[r2SCAN+rVV10] bare TiN(100) slab, reaction [C4H9S]* + SiH3(NSi2H6) → NSi2H6* + [C4H9S]SiH3 at a full inhibitor layer of butanethiol (bound by BuSH → C4H9S* + ½ H2; 5.6 per nm²), less one molecule per cell,, 1.78 nm² cell (remark: not checked against measurements; other bonds change too; the reference layer relaxed to a lower form): overall energy change of reaction from isolated reactants to isolated products = 0.96 eV
[optB88-vdW//r2SCAN+rVV10] amorphous SiO₂ with 4.1 OH per 100 Å² of surface, reaction C7H5O2* + H* → PhCOOH at a full inhibitor layer of benzoic acid (bound by PhCOOH + OH* → C7H5O2* + H2O; 3.4 per nm²), 1.45 nm² cell (remark: r2SCAN+rVV10 missed its lab check on layers' densities and losses; one patch of a glass that a learned potential made; the slab has a lower form): reaction energy ΔE, products in the adsorbed state = 0.72 eV, reaction energy with products at infinite separation = 1.83 eV, energy required to desorb the gaseous product = 1.11 eV
[optB88-vdW//r2SCAN+rVV10] amorphous MoO3 with 4.1 OH per nm² (a model of molybdenum's native oxide), reaction O-H* + HfCl4 → O-HfCl3* + HCl at a full inhibitor layer of pyridine (bound by pyridine → C5H4N* + H*; 2.0 per nm²), 1.46 nm² cell (remark: not checked against measurements; one patch of a glass that a learned potential made): overall energy change of reaction from isolated reactants to isolated products = -1.28 eV
[ωB97M-V//r2SCAN+rVV10] amorphous HfO₂ with 6.7 OH per 100 Å² of surface, reaction [C4H9S]* + ZnEt2 → Et* + [C4H9S]ZnEt (ZnEt2 = diethylzinc) at a full inhibitor layer of butanethiol (bound by BuSH + OH* → C4H9S* + H2O; 3.3 per nm²), 1.19 nm² cell (remark: not checked against measurements; one patch of a glass that a learned potential made): overall energy change of reaction from isolated reactants to isolated products = 0.84 eV